Computed values

formula  case  theory  remark  result
oxygen vacancy with incorporated sulfur near the interface between amorphous Al2O3 and the amorphous InGaZnO4 beneath it  d_int = 2.4 Å (in a-InGaZnO4, from interface #1)  TASK  one site in one model; the glass itself may hold the carrier; the passivant doesn't stay bonded at the defect; includes a wider rearrangement of the stack; an unsure charge correction; the same calculation in HSE06 missed its lab check  transition level above valence band of amorphous InGaZnO4 (+6/0) 0.85 eV
N on O's site near the interface of amorphous SiO2 on amorphous InGaZnO4  3.0 Å into the amorphous InGaZnO4 from interface 1  HISS  one site in one model; one charge is only metastable; the glass itself may hold the carrier; includes a wider rearrangement of the stack; an unsure charge correction; its depth differs with its charge; the same calculation in HSE06 missed its lab check  transition level above valence band of amorphous InGaZnO4 (+6/+5) -0.51 eV
C on O's site near the interface of amorphous HfO2 on amorphous InGaZnO4  1.0 Å into the amorphous InGaZnO4 from interface 2  r²SCAN  one site in one model; one charge is only metastable; the glass itself may hold the carrier; includes a wider rearrangement of the stack; the same calculation in HSE06 missed its lab check  transition level above valence band of amorphous InGaZnO4 (+6/+4) 1.86 eV; transition level above valence band of amorphous InGaZnO4 (+3/+2) 1.94 eV; transition level above valence band of amorphous InGaZnO4 (+2/+1) 2.28 eV; transition level above valence band of amorphous InGaZnO4 (+1/0) 2.14 eV